First-principles data

Q: What does rev-vdW-DF2 give for HiPr-amd adsorbed on Co/Si-terminated CoSi2(110) (HiPr-amd: N,N'-diisopropylacetamidine)?
A: The change in zero-point vibrational energy (ZPVE) upon adsorption is 0.03 eV, the q_Bader(ads) is -1.23 e, the adsorption-induced work function shift Δφ for a surface area of 1.62 nm² per adsorbate is -0.96 eV and the highest adsorbate normal-mode frequency (harmonic approximation) is 3282 cm^-1.

Q: What does rev-vdW-DF2 give for SiHCl3(ads) on (Ni,Si)-terminated NiSi(111) (Si precoverage = 2.6 atoms/nm²) (A = 1.16 nm²)?
A: The r_max(Cl–Si), adsorbate-internal bonds is 2.05 Å and the internal Si-H bond length of the adsorbate is 1.48 Å.

Q: What does ωB97M-V//r2SCAN+rVV10 give for the reaction Mo(MeCp)(CO)2(NO) → Mo(MeCp)(CO)(NO)* + CO (Mo(MeCp)(CO)2(NO) = dicarbonyl(methylcyclopentadienyl)(nitrosyl)molybdenum) at a full inhibitor layer of (dimethylamino)trimethylsilane (bound by SiMe3(NMe2) + H* → SiC3H9* + C2H7N; 2.7 per nm²), less one molecule per cell, on amorphous Al2O3 film surface with an areal OH density of 7.2/nm² (supercell area of 1.11 nm²) (remark: not checked against measurements; from a constrained structure, not a true saddle; one patch of a glass that a learned potential made; the slab has a lower form; the true top may be higher)?
A: The E_TS relative to the separated reactants is -0.34 eV, the ΔE‡ (from the adsorbed state) is 0.74 eV and the change in transition-state energy on inhibition, inhibited minus uninhibited, most favourable site on each surface is -0.15 eV.

Q: What does HSE06 give for interstitial C in monoclinic ZrO2 (P21/c) (charge +3, spin 1/2, about C1 symmetry, nucleus: O with 1 C at 1.35 Å and 3 Zr at 2.21 to 2.35 Å, 1.35 Å from the atom with the most spin) (remark: this charge is never the stable one)?
A: The ¹⁷O A-tensor eigenvalue of smallest magnitude is -16.7 MHz, the intermediate-magnitude principal value of the ¹⁷O hyperfine tensor is -17.8 MHz, the largest-magnitude principal value of the ¹⁷O hyperfine tensor is -72.0 MHz and the core correction A_1c to the ¹⁷O Fermi-contact hyperfine coupling is 13.0 MHz.

Q: What does rev-vdW-DF2 give for solid Zr(C15H39N4Si3)(NHtBu) (C15H39N4Si3 has SMILES C[Si](C)(C)[N-]CCN(CC[N-][Si](C)(C)C)CC[N-][Si](C)(C)C) (molecular crystal, space group Cc, 2 formula units per primitive cell, an ordered model of a disordered crystal)?
A: The density is 1.242 g/cm3 and the lattice parameter along the unique axis is 20.418 Å.

Task: estimate the r2SCAN+rVV10 result for one molybdenum atom on free-standing monolayer 1H-WSe2 with oxygen in place of one selenium of the upper face (at the energy maximum along the penetration reaction coordinate).
Answer: energy required to deform the sheet 2.72 eV

Q: What does transition-state theory on rev-vdW-DF2//r2SCAN+rVV10 give for the reaction Ru(EtCp)2 → C14H17Ru* + H* (by C-H scission; Ru(EtCp)2 = bis(ethylcyclopentadienyl)ruthenium) at a full inhibitor layer of 1,3-dimethylimidazol-2-ylidene (bound by IMe → C5H7N2* + ½ H2; 3.8 per nm²) on Ru(0001) (clean surface) (supercell area 1.57 nm², p_gas = 10 Pa) (remark: not checked against measurements; a higher saddle may lie on the way; assumes that the H is carried off; with estimated vibrations)?
A: The common logarithm of the net per-site reaction rate in s⁻¹ at 150 °C, competition from other reactions ignored is -27.4, the common logarithm of the net per-site reaction rate in s⁻¹ at 250 °C, competition from other reactions ignored is -22.5 and the common logarithm of the net per-site reaction rate in s⁻¹ at 350 °C, competition from other reactions ignored is -19.1.

Task: estimate the HSE06 on r2SCAN+rVV10 geometries result for Gd-doped polar orthorhombic Hf0.5Zr0.5O2 (Pca2₁) with Gd on 6.25% of cation sites and charge-compensating vacancies on 1.56% of O sites (-3% biaxial strain relative to the polar phase's (111) plane, lowest-energy orientation for this phase, one Hf15Zr15Gd2O63 SQS cell) (remark: not checked against measurements).
Answer: energy relative to the polar orthorhombic Pca2_1 film -1.2 meV per formula unit

Q: What does B3LYP-D4/C-PCM give for Ga-P bond oxidation in an aqueous medium with H2O2 as the oxidizing agent (GaP represented by a GaCl2(H2O)-PH2 cluster) (3 additional explicit water molecules, 1 M etchant, stepwise oxidation) (remark: this method missed its lab check; B3LYP-D4 and ωB97M-V disagree, so the saddle may be misplaced; the metal has fewer neighbors than in many solids, so may react far more easily than its film; the metal may hold too few waters; ωB97M-V's barriers on metals are below measured ones)?
A: The Gibbs free energy increase at 25 °C between the two points that define the ωB97M-V barrier is 68.3 kJ/mol.

Q: What does r2SCAN molecular dynamics give for one impact of a neutral 15 eV He atom on adsorbate-free W(100) (normal incidence, impact parameters 0.46 Å to top-layer W and 1.80 Å to W at depth 1.5 Å, slab at 0 K, depth measured from the topmost host atom, positive inward) (remark: one trajectory, not a mean)?
A: The projectile kinetic energy at 14.8 fs is 13.02 eV, the projectile kinetic energy at 17.3 fs is 13.52 eV, the projectile kinetic energy at 19.9 fs is 13.83 eV, the projectile kinetic energy at 22.4 fs is 14.01 eV, the projectile kinetic energy at 27.4 fs is 14.13 eV and the projectile kinetic energy at 29.8 fs is 14.14 eV.

Q: What does r2SCAN+rVV10 give for the (100) 180° domain wall in orthorhombic Pca21 Hf0.5Zr0.5O2 (with the tetragonal pattern kept and the polar layers in register, cations ordered in planes that alternate along a) (remark: not checked against measurements)?
A: The σ_DW is 247.3 mJ/m², the domain-wall migration barrier for a one-step shift of the whole wall, with O staying in its cation tetrahedron is 102.8 mJ/m², the ΔP across the wall (O staying in its cation tetrahedron) is 108.0 μC/cm² and the lattice expansion perpendicular to the wall plane is 2 pm.

Task: estimate the LAK on r2SCAN geometries result for an O atom (bonded to 1 In and 3 Zn; 3.10 Å from the defect) at an O vacancy (charge 0; the missing O was bonded to 1 In and 3 Zn; nearest metals In at 1.9 Å, Zn at 2.0 Å, Zn at 2.5 Å, Zn at 2.6 Å and Zn at 3.3 Å) in a-In-Zn-O (cation ratio In:Zn = 1:2) (remark: such values missed their lab check; a learned potential made the glass; the structure isn't a minimum in HSE06; includes a lasting rearrangement of the glass).
Answer: ¹⁷O quadrupolar coupling constant C_Q 2.67 MHz